Calculated properties

LAK on r²SCAN geometries predicts that an In atom (bonded to 5 O at 2.10 to 2.29 Å) in amorphous 5:1:6 indium-gallium-zinc oxide (sample 6, generated by quenching, no defect introduced) (remark: such values missed their lab check, which had only other elements; a learned potential made the glass) has a ¹¹⁵In C_Q of -223 MHz.

r²SCAN predicts that an In atom (bonded to 5 O; to 6 O without the defect; 2.50 Å from the defect) at an O vacancy (charge 0; the missing O was bonded to 2 In and 2 Zn; nearest metals In at 1.5 Å, Zn at 1.9 Å, Zn at 2.4 Å, In at 2.5 Å and Zn at 2.9 Å) in amorphous In-Zn-O with In:Zn = 1:2 (remark: such values missed their lab check, which had only other elements; a learned potential made the glass; includes a lasting rearrangement of the glass) has a ¹¹⁵In C_Q of 236 MHz and an electric field gradient asymmetry parameter of 0.80.

LAK on r²SCAN geometries gives an In atom (neighbours O at 2.07, 2.11, 2.27 and 2.38 Å; H at 1.78 Å; nearest metal Ga at 3.28 Å; 1.65 Å from the defect) at an O vacancy holding one H (charge -1; as H on metal; the missing O was bonded to 2 In and 1 Ga; nearest metals In at 1.6 Å, Ga at 2.4 Å, In at 2.4 Å, Ga at 2.8 Å and Zn at 3.1 Å) in amorphous 2:3:1 indium-gallium-zinc oxide (remark: such values missed their lab check, which had only other elements; a learned potential made the glass; metals trap two of the electrons, and in HSE06 such forms are almost never as stable as charge +1) a ¹¹⁵In C_Q of -443 MHz and an electric field gradient asymmetry parameter of 0.25.

LAK on r²SCAN geometries predicts that an In atom (bonded to 6 O; 3.38 Å from the defect) at interstitial H (charge -1; as a hydroxyl; nearest metals In at 2.4 Å, In at 2.7 Å, In at 2.8 Å, Ga at 2.9 Å and In at 3.4 Å) in amorphous 10:1:1 indium-gallium-zinc oxide (remark: such values missed their lab check, which had only other elements; a learned potential made the glass; the structure isn't a minimum in HSE06; it may ionize in a larger cell; metals trap two of the electrons, and in HSE06 such forms are almost never as stable as charge +1; includes a lasting rearrangement of the glass) has a ¹¹⁵In C_Q of -300 MHz.

r²SCAN with semicore states gives an In atom (bonded to 5 O at 2.09 to 2.22 Å) in amorphous In2O3 (defect-free, quenched sample 5) (remark: such values missed their lab check, which had only other elements; a learned potential made the glass) a ¹¹⁵In C_Q of -178 MHz.

LAK on r²SCAN geometries gives an In atom (bonded to 5 O; to 6 O without the defect; 2.61 Å from the defect) at an O vacancy (charge 0; the missing O was bonded to 2 In and 2 Ga; nearest metals Ga at 1.8 Å, In at 1.9 Å, Ga at 2.4 Å, In at 2.6 Å and Ga at 3.4 Å) in low-density amorphous InGaZnO4 (5.53 g/cm³) (remark: such values missed their lab check, which had only other elements; a learned potential made the glass; the sign means little, as η is near 1) a ¹¹⁵In C_Q of -186 MHz.

HSE06 on r²SCAN geometries predicts that an In atom (with a share of the trapped electrons; neighbours O at 2.19, 2.20 and 2.26 Å; nearest metal Zn at 2.61 Å; 2.71 Å from the defect) at interstitial H (charge -1; as a hydroxyl; nearest metals Ga at 2.4 Å, In at 2.5 Å, Ga at 2.7 Å, Zn at 2.7 Å and In at 2.7 Å) in amorphous 2:1:1 indium-gallium-zinc oxide (remark: such values missed their lab check, which had only other elements; a learned potential made the glass; metals trap two of the electrons, and in HSE06 such forms are almost never as stable as charge +1; includes a lasting rearrangement of the glass) has a ¹¹⁵In C_Q of -378 MHz and an electric field gradient asymmetry parameter of 0.16.

LAK on r²SCAN geometries predicts that an In atom (bonded to 6 O at 2.11 to 2.53 Å) in amorphous In-Ga-Zn oxide (In:Ga:Zn = 2:1:3) (defect-free, quenched sample 6) (remark: such values missed their lab check, which had only other elements; a learned potential made the glass) has a ¹¹⁵In C_Q of 143 MHz.

LAK on r²SCAN geometries predicts that an In atom (neighbours O at 1.98, 2.09, 2.12, 2.20 and 2.29 Å; nearest metal Ga at 2.93 Å; 2.26 Å from the defect) at an O vacancy (charge +2; the missing O was bonded to 1 In, 2 Ga and 1 Zn; nearest metals In at 2.3 Å, Zn at 2.4 Å, Ga at 2.6 Å, Ga at 2.7 Å and Ga at 3.1 Å) in amorphous In-Ga-Zn oxide (In:Ga:Zn = 3:2:1) (remark: such values missed their lab check, which had only other elements; a learned potential made the glass) has a ¹¹⁵In C_Q of 303 MHz and an electric field gradient asymmetry parameter of 0.59.

r²SCAN predicts that an In atom (bonded to 6 O; to 7 O without the defect; 3.25 Å from the defect) at an O vacancy with one H 3.7 Å away (charge -1; as H on metal; the missing O was bonded to 2 In and 1 Ga; the metals nearest to the vacant site are In at 2.0 Å, In at 2.0 Å, In at 3.4 Å, In at 3.4 Å and In at 3.5 Å) in amorphous In-Ga-O with In:Ga = 3:1 (remark: such values missed their lab check, which had only other elements; a learned potential made the glass; metals trap two of the electrons, and in HSE06 such forms are almost never as stable as charge +1) has a ¹¹⁵In C_Q of 158 MHz and an electric field gradient asymmetry parameter of 0.54.

r²SCAN gives an In atom (with a share of the trapped electrons; neighbours O at 2.19, 2.21, 2.26, 2.29 and 2.44 Å; nearest metal Ga at 2.58 Å; 2.74 Å from the defect) at interstitial H (charge -1; as a hydroxyl; nearest metals Ga at 2.4 Å, In at 2.7 Å, Ga at 2.8 Å, Ga at 3.1 Å and Ga at 3.2 Å) in amorphous In-Ga-O with In:Ga = 1:2 (remark: such values missed their lab check, which had only other elements; a learned potential made the glass; metals trap two of the electrons, and in HSE06 such forms are almost never as stable as charge +1; includes a lasting rearrangement of the glass) a ¹¹⁵In C_Q of -177 MHz and an electric field gradient asymmetry parameter of 0.79.

LAK on r²SCAN geometries gives an In atom (bonded to 5 O; 3.58 Å from the defect) at interstitial H (charge -1; as H on metal; nearest metals Ga at 1.7 Å, Ga at 1.8 Å, Ga at 2.7 Å, Ga at 2.9 Å and Zn at 3.2 Å) in amorphous 1:4:1 indium-gallium-zinc oxide (remark: such values missed their lab check, which had only other elements; a learned potential made the glass; usually not the lowest form at this charge) a ¹¹⁵In C_Q of 270 MHz.